rev-vdW-DF2//r2SCAN+rVV10 predicts that AlMe2Cl adsorbed on bare β-Si3N4(0001) (non-dissociative adsorption, θ = 0.67 nm⁻²) (remark: not checked against measurements; counts from the monomer, though the vapour can be largely dimers; the surface is metastable, as it has a lower form; at best metastable, as a reacted form is lower in r2SCAN+rVV10) has an adsorption energy, negative when adsorption is favourable of -3.77 eV.

r2SCAN + T-matrix and Boltzmann transport predicts that the point defect Li_C in 3C-SiC (1×10²⁰ cm⁻³ defects in the +3 charge state, Li displaced on relaxation into an interstitial–vacancy-like pair, without phonon–carrier scattering) (remark: this method missed its lab check on dopants that give free carriers; the defect's scattering is probably a little low; may not be converged in the phonon mesh) has a lattice thermal conductivity κL at 200 K of 320 W/m·K, a lattice thermal conductivity κL at 400 K of 169 W/m·K and a lattice thermal conductivity κL at 600 K of 121 W/m·K.

HSE06 (relaxed in HSE06) gives F interstitial in amorphous In-Ga-Zn-O (In:Ga:Zn = 4:2:3) (fluoride site at q = -1, bond lengths F–Zn 2.03 Å, F–In 2.16 and 2.30 Å, Fermi level at the CBM, relative to ½F2) (remark: a learned potential made the glass; not checked against measurements; one site in one model) a defect formation energy, q = -1 of -3.75 eV.

LAK + Boltzmann transport with a constant mean free path gives Ca2In [Pnma, no. 62] (relaxed using the r2SCAN functional, b the shortest axis and c the longest) (remark: the same calculation in r2SCAN missed its lab check) an apparent Hall density at T = 295 K based on the magnitude of the average RH of 1.94 ×10²² cm⁻³ and a μ_Hall/ℓ (T = 295 K, MFP ℓ in nm) of 0.862 cm²/Vs.

r2SCAN-D4//PBE0-D3(BJ) gives the gas-phase reaction Al(dmap)Cl2 → Al(dmap)Cl + Cl (dmap: 1-dimethylamino-2-propoxide) (remark: not checked against measurements) a ΔrH(298 K) of 516.7 kJ/mol.

ωB97M-V//ωB97X-D3(BJ) gives the gas-phase dissociative electron attachment e⁻ + GaMe(OMe) → GaMe + OCH3⁻ (remark: not checked against measurements) a minimum energy thermochemically required for the reaction at 0 K of 0.73 eV.

r2SCAN meta-GGA gives an O atom (bonded to 4 In; 3.44 Å from the defect) at interstitial H (charge -1; as H on metal; nearest metals In at 2.0 Å, In at 2.0 Å, In at 2.7 Å, In at 3.1 Å and In at 3.2 Å) in amorphous In-Zn oxide (In:Zn = 5:1) (remark: such values missed their lab check; a learned potential made the glass; usually not the lowest form at this charge; includes a lasting rearrangement of the glass) a ¹⁷O NMR quadrupolar coupling parameter C_Q of -2.44 MHz and an electric field gradient asymmetry parameter of 0.66.

harmonic transition-state theory on rev-vdW-DF2 gives SiO* → O* + Si* on Rh(111) (remark: this method missed its lab check on barriers) a log₁₀ of the forward rate constant kf (s⁻¹) at 200 °C of 1.5, a log₁₀ of the forward rate constant kf (s⁻¹) at 300 °C of 3.4, a log₁₀ of the forward rate constant kf (s⁻¹) at 400 °C of 4.7, a log10 of the reverse rate constant in s⁻¹ at 300 °C, per site at unit coverages of 7.1 and a log₁₀ of the surface reaction probability per collision from the gas phase at 300 °C of 0.0.

HSE06-D3(BJ)//r2SCAN+rVV10 predicts that the reaction Zr* + 4 F* + HCOOH(g) → Zr vacancy + ZrF3(HCOO)(g) + HF(g) at a top Zr atom (originally bonded to 6 F) on β-ZrF4(100) (1.54 nm² cell) (remark: r2SCAN+rVV10 missed its lab check on which materials etch) has an energy change of the overall reaction per etched atom of 3.33 eV.

r2SCAN+rVV10 predicts that the reaction SnH3* → SnH* + H2(g) (elimination from an adsorbed fragment; the group's H leaves with one of its own H atoms) at two bonded surface atoms (Si-SnH3 and Si-H) on hydrogen-passivated silicon (110) surface outside the reaction site (periodic surface cell, 1.25 nm²) (remark: the surface rearranged as it relaxed) has a transition-state interatomic distance of the H–H bond made in the reaction of 1.15 Å, a TS bond length of the shorter of the two Sn–H bonds that are cleaved of 1.87 Å, a transition-state interatomic distance of the Sn–H bond broken in the reaction, larger of two values of 1.97 Å and a lower bound on the size of the imaginary frequency along the reaction coordinate at the TS of 1110 cm⁻¹.

DD-PBE0 predicts that an O-O dimer formed by self-trapped holes (peroxide, defect charge +2) in a-InGaZnO4 prepared at a cooling rate of 3 K/ps (Fermi level at the conduction band minimum, against the perfect film) (remark: a learned potential made the glass; not checked against measurements, and a related check on crystals missed) has a standard deviation over sites at the top of the valence band of the formation energy (charge +2) of 0.33 eV.

HSE06 hybrid DFT predicts that the point defect As_Ga in 3C-GaP (charge state +2) has an As self-force constant (same in all directions) of 13.8 eV/Å².

HISS predicts that interstitial H near the interface of SiO2 on the polar faces of 4H-SiC (model 3) (5.0 Å into the 4H-SiC from interface 1, the Si face, (0001), of 4H-SiC against SiO2, bonded to 1 C + 1 Si at charge +1, bonded to 4 Si at charge -1) (remark: one site in one model; a metastable level in HSE06; its depth differs with its charge; the same calculation in HSE06 missed its lab check) has a 0/-1 CTL referenced to the 4H-SiC VBM of 1.44 eV.

PBEsol (partly with r2SCAN force constants) + T-matrix and Boltzmann transport gives the point defect F_C in C [Fd-3m, no. 227] (defect conc. 1E20/cm3, q = -1, 2 unpaired e⁻, excl. free-carrier scattering) (remark: the same calculation in r2SCAN missed its lab check on dopants that give free carriers; leaves out scattering by the defect's spin or reorientation; from a small supercell, whose images affect the defect strongly) an average phonon-defect relaxation rate 1/τ at 4 THz, mass mismatch only of 0.016 ns⁻¹, an average phonon-defect relaxation rate 1/τ at 6 THz, mass mismatch only of 0.088 ns⁻¹, an average phonon-defect relaxation rate 1/τ at 8 THz, mass mismatch only of 0.32 ns⁻¹, an average phonon-defect relaxation rate 1/τ at 12 THz, mass mismatch only of 2.6 ns⁻¹, an average phonon-defect relaxation rate 1/τ at 16 THz, mass mismatch only of 17 ns⁻¹ and an average phonon-defect relaxation rate 1/τ at 24 THz, mass mismatch only of 24 ns⁻¹.

r2SCAN+rVV10 predicts that the reaction MoCl5 → MoCl4* + Cl* at a full inhibitor layer of acetic acid (bound by AcOH + OH* → C2H3O2* + H2O; 4.1 per nm²) on amorphous TiO2 with 4.1 OH per nm² (1.46 nm² cell) (remark: one patch of a glass that a learned potential made) has a net Bader charge of the reacting Ti atom at the TS of 2.25 e, a net Bader charge of the reacting O atom at the TS of -1.00 e, a net Bader charge of the reacting Mo atom at the TS of 2.23 e and a net Bader charge of the reacting Cl atom at the TS of -0.57 e.

r2SCAN-D4//ωB97X-D3(BJ) gives the gas-phase reaction e + BCl2(O2CH) → BCl2 + O2CH⁺ + 2e with rearrangement of the cation (remark: not checked against measurements) a minimum energy thermochemically required for the reaction at 0 K of 12.91 eV.